First-principles data

| Compound | Space group | System | Functional | Remark | Result | experiment |
|---|---|---|---|---|---|---|
| lead metagermanate (PbGeO3) | Pmmn | - | r2SCAN+rVV10 | - | onset of strong absorption (10 per μm) 3.813 eV; reflectance at 589 nm 16.64 %; refractive index at 589 nm 2.378; extinction coefficient at 589 nm 0.000; refractive index at 193 nm 2.367; extinction coefficient at 193 nm 1.158 | PbGeO3 (phase not stated): refractive index = 2.042 (mean index) |
| Al3BN5Sc | Cm | - | PBEsol | - | theoretical smallest direct gap 2.435 eV | - |
| Ga2Mo3 | P4/mbm | - | WC | - | density of states within about 0.2 eV of the Fermi level 0.760 states/eV per atom | - |
| zirconium triselenide (ZrSe3) | P21/m | - | r2SCAN+D3(BJ) | - | onset of strong absorption (10 per μm) 1.710 eV; reflectance at 589 nm 32.11 %; refractive index at 589 nm 3.491; extinction coefficient at 589 nm 0.633; refractive index at 193 nm 1.686; extinction coefficient at 193 nm 2.188 | - |
| Ge2H6O2S | Cmcm | -1.5% uniaxial strain along [010] | DD-r2SCANH | - | theoretical smallest direct gap 5.968 eV | - |
| AlCaLi2 | P63/mmc | - | PET-OMAD-S (machine-learned potential) | - | lowest optical phonon at the zone centre (negative if imaginary) 100.9 cm⁻¹ | - |
| fcc argon | Fm-3m | - | optB86b-vdW | doubtful | hole mass (harmonic mean over directions) 2.661 m_e | - |
| MoNbSe4 | Cmm2 | - | PBEsol+DMFT | - | largest lasting moment of a d shell in the paramagnet 0.201 μB; largest instantaneous moment of a d shell 1.780 μB; mass enhancement of the quasiparticles 1.136 | - |
| Pb3P4 | P-43m | - | HSE06 | - | theoretical smallest direct gap 0.613 eV | - |
| HfN | P-62m | +3% biaxial strain in the (0001) plane | r2SCAN | - | strain normal to the (0001) plane -1.386 % | - |
| CrF4Pb | C2/m | - | LAK | - | mean electron effective mass 0.57 m_e | - |
| C4H20B4I2N2O6 | P-1 | at 3 GPa | HISS+SOC | doubtful | hole mass (harmonic mean over directions) 8.309 m_e | - |
| Hg4CdSe4Te | Imm2 | - | optPBE-vdW | - | formation energy -0.18 eV/atom | - |
| BaSb3 | P21/c | biaxially strained by -2.4% in the (001) plane | HSE06 | - | volume 35.8 Å³/atom | - |
| AgBiSn | P-43m | - | r2SCAN | doubtful | energy relative to the F-43m order -4.676 meV/atom | - |
| HoNaO2 | R-3m | - | PBEsol | - | volume 13.5 Å³/atom | - |
| CH7Ga3O | P-1 | -3.6% (010) biaxial strain, out-of-plane dimension fixed | HSE06+D3(BJ) | - | mean electron effective mass 0.94 m_e | - |
| CaCdO6SeZn | R3 | at the lattice parameters of CaZnCdTeO6 | PBEsol | doubtful: a control may not isolate what it is meant to, or may not be quite as described | onset of strong absorption (10 per μm) 2.503 eV | - |
| HgS5Sn4 | R-3m | - | vdW-DF | doubtful: it includes the strain energy of another functional's geometry | formation energy -0.50 eV/atom | - |
| IrMoRhW | Pmmm | - | PET-OMat-S (machine-learned potential) | - | lowest optical phonon at the zone centre (negative if imaginary) 103.0 cm⁻¹ | - |
| CaCl6In2Sr | R3 | - | HSE06 | - | mean electron effective mass 0.77 m_e | - |
| PbPt10Sn | Pmmm | - | BEEF-vdW | - | formation energy -0.12 eV/atom | - |
| KNbO6Ti2 | C2/m | - | MS2 | - | theoretical band gap 0.58 eV | - |
| rock-salt silicon carbide | Fm-3m | - | optB88-vdW | - | density of states within about 0.2 eV of the Fermi level 0.139 states/eV per atom | - |
| TaRh2 | I41/amd | - | PBEsol | - | formation energy -0.60 eV/atom | - |
| Co4FeSi | C2/m | - | PBEsol | - | formation energy -0.20 eV/atom | - |
| CrTe2 | Pnnm | +0.5% biaxial strain in the (001) plane | MACE-MPA-0 (machine-learned potential) | not the ground state | volume 25.9 Å³/atom | - |
| PbHfSiO5 | C2/c | +0.75% biaxial strain in the (100) plane | r2SCAN | doubtful | mean electron effective mass 1.40 m_e | - |
| B2Ga2Ru3 | Cmmm | +3.6% strain along the [001] axis, no transverse cell relaxation | PBEsol | - | density of states within about 0.2 eV of the Fermi level 0.544 states/eV per atom; energy relative to the unstrained cell 16.25 meV/atom; uniaxial stress, positive in tension 11.01 GPa | - |
| Ba2RhSe6Sr | Fm-3m | - | LDA | doubtful: it includes the strain energy of another functional's geometry | formation energy -1.02 eV/atom | - |
| PtCu5Al4 | P3m1 | -2.4% biaxial strain in the (0001) plane | HSE06 | - | density of states within about 0.2 eV of the Fermi level 0.317 states/eV per atom; energy relative to the unstrained cell 13.30 meV/atom; mean in-plane stress, positive in tension -6.361 GPa | - |
| CoGeY | P63/mmc | - | HSE06 | doubtful: a missing or small moment may come from starting with too little spin, or none | density of states within about 0.2 eV of the Fermi level 0.646 states/eV per atom | - |